Computed values

We ran harmonic transition-state theory on r²SCAN+rVV10//rev-vdW-DF2 on CH3CHCH(ads) → CH3CHC(ads) + H(ads) on the Co(0001) surface (remark: the same calculation in rev-vdW-DF2 missed its lab check on barriers) and found that its log10 of the forward rate constant in s⁻¹ (200 °C) is 9.6, its log10 of the forward rate constant in s⁻¹ (300 °C) is 10.2, its log10 of the forward rate constant in s⁻¹ (400 °C) is 10.7 and its log10 of the backward rate constant in s⁻¹ (300 °C, per site at unit coverages) is 7.9.

When a random distribution of Ru on the Si sublattice of cubic ruthenium silicide RuSi (No. 221) (Si-site fraction 12%, overall site fraction 6.1/100) is calculated with DFT-PBEsol, the density is 9.11 g/cm³ and the volume change from the perfect crystal with as many sites (uncertain by 0.5 points or more) is 1.7 %.

When interstitial tungsten in alpha-Al2O3 (No. 167) (charge +1, spin 1/2, about Ci symmetry, nucleus: W with 6 O at 2.13 to 2.15 Å and 2 Al at 2.28 Å, part of the defect and with the most spin) is calculated with r²SCAN on HSE06 geometries, the net spin on the atom (in its Voronoi cell) is 0.710 electrons.

When the band of the skeletal bend at C bonded to four Si (mixed with the motion of the slab's own bonds; symmetric Si-C stretch of C bonded to four Si; one mode per cell) at the reacting site after the step SiH2Cl2(g) → SiHCl2* + H* (at the two atoms of one dimer (bare Si and bare C)) on clean 2×1-reconstructed Si(001) surface (2.4 nm² supercell) is calculated with rev-vdW-DF2 (remark: not checked against measurements; the product may have lower forms), the infrared intensity (per cell, field normal to the surface) is 0.2 km/mol.

When W on Zr's site in ZrO2 (Pca21) is calculated with DFT-HSE06 (remark: a charge may not be stable; the carriers may be the host's own; a further charge may be stable), the lowest stable charge is -4 e.

We ran PBE0-D3(BJ)//ωB97X-D3(BJ) on the gas-phase dissociation iPr → CH3CH + CH3 (parent molecule: isopropyl radical) (remark: not checked against measurements; a ground state's spin is unsure) and found that its bond dissociation energy at 0 K is 4.17 eV.

When the electron-impact fragmentation of InCl3(NH3) gas into the cation InCl2(NH3)⁺ and the atomic anion Cl⁻ is calculated with B2GP-PLYP-D3(BJ)//ωB97X-D3(BJ) (remark: not checked against measurements), the thermochemical threshold energy at 0 K is 7.45 eV.

When an O atom (bonded to 1 In and 3 Zn; 3.91 Å from the defect) at interstitial H (charge -1; as H on metal; nearest metals Ga at 1.6 Å, Zn at 2.1 Å, Ga at 2.6 Å, Zn at 2.7 Å and Ga at 3.1 Å) in amorphous indium gallium zinc oxide with an atomic ratio of In:Ga:Zn = 1:1:2 is calculated with DFT-r2SCAN (remark: not checked against measurements; a learned potential made the glass; usually not the lowest form at this charge; without the cell's charged background, about 0.2 eV higher per unit of positive charge; with the core hole its sign may differ), the initial-state O 1s binding-energy shift (relative to its element's mean in the defect-free film) is -0.28 eV and the initial-state O 1s binding-energy shift (relative to the same atom without the defect) is -0.10 eV.

We ran PBEsol + transition-state theory with r²SCAN vibrations on the Al adatom on Al/Cu-terminated C2/m CuAl(001) (ideal cut, lowest-energy termination, cell with β = 125°) (remark: the same calculation in r2SCAN missed its lab check on pure metals' adatoms) and found that its log10 of the defect's own diffusion coefficient in cm²/s at 300 °C (across [0-10]) is -9.5, its log10 of the surface mass-transport diffusivity δD in cm³/s at 100 °C (across [0-10], stoichiometric crystal) is -26.8, its log10 of the surface mass-transport diffusivity δD in cm³/s at 300 °C (across [0-10], stoichiometric crystal) is -20.6 and its log10 of the surface mass-transport diffusivity δD in cm³/s at 400 °C (across [0-10], stoichiometric crystal) is -18.9.

When the Mg_Cu-C_i pair in cubic Cu (No. 225) (108 atoms in the defect-free supercell) is calculated with DFT-r2SCAN (remark: not checked against measurements; only an order of magnitude, with no vibrational entropy), the log10 of the equilibrium pairing constant (the pairs' concentration over the product of the lone atoms', all per host atom, in dilute solution at 100 °C) is 2.8 and the log10 of the equilibrium pairing constant (the pairs' concentration over the product of the lone atoms', all per host atom, in dilute solution at 400 °C) is 2.1.

When an O atom (bonded to 2 Hf at 1.97 to 2.10 Å and 1 Ti at 2.08 Å; 3.0 Å from the defect's centre; 2.0 Å into the monoclinic HfO2(010) from the electrode's outer plane) at interstitial F (2.0 Å into the monoclinic HfO2(010) from the electrode's outer plane) in a stack of metal-insulator-metal stack of monoclinic (010) HfO2 with (001) TiN electrodes is calculated with r²SCAN ΔSCF (remark: atoms' shifts narrowly missed their lab check; one small model of the interface; the stack has a lower, rebuilt form; includes a wider rearrangement of the stack; atoms move off their sites; the shift's zero is unsure by a few tenths of an eV), the core-level O 1s binding-energy shift (relative to the mean line 3 to 5.5 Å from the metal in the monoclinic HfO2(010) without the defect) is -0.54 eV.

We ran r²SCAN+rVV10 with HSE06 band edges on interstitial phosphorus in 2H-WSe2 (remark: a lower state may be missing; a charge may not be stable) and found that its highest stable charge is 1 e.